Simulation summary

Q: What does DFT-PBE give for a (001)-oriented Ni$_2$PAsS$_2$ surface [No. 4] (5.6 Å thick film)?
A: The WF is 4.83 eV.

Q: What does DFT (LDA) give for WO$_2$Cl$_2$ [No. 26] (remark: doubtful: it includes the strain energy of another functional's geometry)?
A: The enthalpy of formation is -1.89 eV/atom.
As measured, WO2Cl2 (phase not stated) has a formation enthalpy of -186.5 kcal/mol, or -1.617 eV/atom (298 K).

Q: What does rSCAN give for a (111) film of Cd (about 13 Å thick, with Sb for the outermost Cd) (remark: doubtful)?
A: The D(E) averaged from about 0.2 eV below to about 0.2 eV above E$_F$ is 0.425 states/eV per atom.

Task: estimate the PET-OMAD-S (machine-learned potential) result for monoclinic Ga2S3 [Cc].
Answer: modulus of rigidity (Hill average) 25.24 GPa, Young's modulus (Voigt–Reuss–Hill average) 60.14 GPa, isotropic Poisson ratio (VRH) 0.191, longitudinal acoustic velocity (polycrystalline average) 4.246 km s⁻¹, shear sound speed (polycrystalline) 2.623 km s⁻¹ and elastic Debye temperature θ$_D$ 310.6 K

Task: estimate the DFT-PBEsol result for TiW [No. 65].
Answer: mean atomic volume 15.6 Å³/atom

Q: What does DFT-PBE give for Mg$_3$InPt$_4$Zn$_4$ [No. 25]?
A: The D(E) averaged from about 0.4 eV below to about 0.4 eV above E$_F$ is 0.298 states/eV per atom.

Q: What does LAK give for a (11$\bar{2}$0)-oriented GaAlN$_2$ surface [No. 160] (9.4 Å thick film)?
A: The ionization energy is 5.87 eV.

Q: What does DFT-PBEsol give for the (010) surface of In2Ga2AlP5 [Cm] (5.9 Å film)?
A: The computed lowest direct band-gap energy E$_{dir}$ is 0.808 eV.